{"compound": "hexagonal Ta4C2N", "space_group": "No. 194", "method": "r2SCAN+rVV10", "E_f [eV atom⁻¹]": -0.9}
{"compound": "HfRuRh2In2", "space_group": "Cmmm", "method": "r²SCAN", "E_f [eV atom⁻¹]": -0.7}
{"compound": "hexagonal ditantalum silicide", "space_group": "No. 194", "method": "r²SCAN", "E_f [eV atom⁻¹]": -0.1, "experimental value": "Ta2Si (I4/mcm): formation enthalpy -29.3 kcal/mol (298 K)"}
{"compound": "YZrTe2", "space_group": "P-3m1", "method": "r2SCAN+rVV10", "E_f [eV atom⁻¹]": -1.2}
{"compound": "trigonal HfTaC", "space_group": "No. 156", "method": "r²SCAN", "E_f [eV atom⁻¹]": -0.7}
{"compound": "tetragonal NaY13Mg4Zr2Re2Rh18", "space_group": "No. 123", "method": "r²SCAN", "E_f [eV atom⁻¹]": -0.6}
{"compound": "tetragonal Bi2ReO6", "space_group": "No. 139", "method": "r²SCAN", "E_f [eV atom⁻¹]": -1.5}
{"compound": "LaBN2", "space_group": "R-3c", "method": "r²SCAN", "E_f [eV atom⁻¹]": -1.5}
{"compound": "TaV8Zn3Ga2C4", "space_group": "P-6m2", "method": "r²SCAN", "E_f [eV atom⁻¹]": -0.4}
{"compound": "Ti3P", "space_group": "Cmcm", "method": "PBEsol", "E_f [eV atom⁻¹]": -0.9}
{"compound": "tetragonal Hf6NiAlSb", "space_group": "No. 108", "method": "r²SCAN", "E_f [eV atom⁻¹]": -0.4}
{"compound": "m-hafnium oxide", "method": "r²SCAN", "E_f [eV atom⁻¹]": -3.8, "experimental value": "formation enthalpy -1113 kJ/mol (monoclinic, 298 K)"}
{"compound": "tetragonal Hf9HgSn2", "space_group": "No. 123", "method": "r²SCAN", "E_f [eV atom⁻¹]": -0.2}
{"compound": "Mn2Fe3Be", "space_group": "P63/mmc", "method": "r²SCAN", "E_f [eV atom⁻¹]": 0.1}
{"compound": "orthorhombic Zn5Mn4O9", "space_group": "No. 36", "method": "r²SCAN", "E_f [eV atom⁻¹]": -1.7}
{"compound": "trigonal V6C5", "method": "r²SCAN", "E_f [eV atom⁻¹]": -0.7}